| compound | space group | system | method | remark | result | experimental value |
|---|---|---|---|---|---|---|
| a free-standing (11-20) film of 6 cation layers cut from α (corundum, R-3c) Al2O3 | - | indexed on a 4.8 × 4.8 × 13.0 Å cell, with 1 H2O taken up on each face per 36 Å² cell | one-shot HSE06 on r2SCAN+rVV10 orbitals and geometries | the same calculation in r2SCAN+rVV10 missed its lab check | specific surface energy (mean of both faces, relative to the crystal and free H2O at 0 K) 1.16 J/m2; adsorption energy per H2O relative to the bare film (negative if favorable) -2.149 eV | - |
| Pca2_1 ZrO2 (100) slab in vacuum (6 cation layers) | - | polar axis [001], H2O-covered surfaces (2 H2O/26 Å² each) | r2SCAN on r2SCAN+rVV10 geometries | the same calculation in r2SCAN+rVV10 missed its lab check | specific surface energy (mean of both faces, relative to the crystal and free H2O at 0 K) -0.13 J/m2; adsorption energy per H2O relative to the bare film (negative if favorable) -1.315 eV | - |
| free-standing TiO2(100) thin film (rutile, P42/mnm, 6 cation layers) | - | (2×2) surface cell of 54 Å², 1 H2O adsorbed per side | PBEsol on r2SCAN+rVV10 geometries | the same calculation in r2SCAN+rVV10 missed its lab check | specific surface energy (mean of both faces, relative to the crystal and free H2O at 0 K) 0.48 J/m2; adsorption energy per H2O relative to the bare film (negative if favorable) -1.139 eV | - |
| free-standing HfO2 slab (parent phase: monoclinic P21/c, orientation: (100), cation layers: 6) | - | O → 2 F substitution, 1 per 27 Å² on each side | r2SCAN+rVV10 | not checked against measurements | specific surface energy (mean of both faces, relative to the crystal and free HF and H2O at 0 K) 0.64 J/m2; energy with respect to the bulk monoclinic (P21/c) phase and isolated HF and H2O molecules at 0 K 180.5 meV per cation; formation energy of the F-substituted slab from the clean slab and HF with loss of H2O, per O replaced by 2 F (negative if favourable) -2.656 eV; absolute electrostatic potential energy difference between the vacuum regions on either side of the slab 0.00 eV; ionization potential change ΔI compared with the bare slab (bulk valence band top to vacuum level, both faces averaged) 1.17 eV | - |
| a free-standing (100) film of 4 cation layers cut from non-polar orthorhombic (Pbcn) Hf0.5Zr0.5O2 | - | indexed on a 4.9 × 5.7 × 5.2 Å cell, Hf and Zr in alternate planes, bare | r2SCAN on r2SCAN+rVV10 geometries | not checked against measurements | specific surface energy (mean of both faces) 2.03 J/m2; relative energy ΔE referenced to monoclinic P21/c bulk 1047.9 meV per cation; bulk energy of the parent phase with respect to monoclinic P21/c bulk 107.4 meV per cation; absolute electrostatic potential energy difference between the vacuum regions on either side of the slab 0.00 eV | - |
| metallic silver (Ag) | Fm-3m, no. 225 | (111) face, reconstruction not included | PBEsol | not checked against measurements | specific surface energy 1.01 J/m2 | Ag (Fm-3m): mean surface energy 1.14 J/m² (crystal-vapor) |
| a free-standing (210) film of 5 cation layers cut from rock salt (Fm-3m) MgO | - | bare | HSE06 on r2SCAN+rVV10 geometries | not checked against measurements | specific surface energy (mean of both faces) 1.84 J/m2; energy relative to the bulk rock salt (Fm-3m) phase 901.1 meV per cation; absolute electrostatic potential energy difference between the vacuum regions on either side of the slab 0.01 eV | - |
| a free-standing (11-20) film of 10 cation layers cut from wurtzite (P63mc) GaN | - | with 4 H2O taken up on each face per 29 Å² cell | PBEsol on r2SCAN+rVV10 geometries | the same calculation in r2SCAN+rVV10 missed its lab check | specific surface energy (mean of both faces, relative to the crystal and free H2O at 0 K) -1.44 J/m2; adsorption energy per H2O relative to the bare film (negative if favorable) -1.476 eV | - |